First-principles data

Within PET-OMat-S (machine-learned potential), intermetallic AgCu2Sn in F-43m, No. 216 is found to have an elastic stiffness constant C11 of 81.85 GPa, an elastic stiffness constant C12 of 100.6 GPa and an elastic stiffness constant C44 of 22.11 GPa.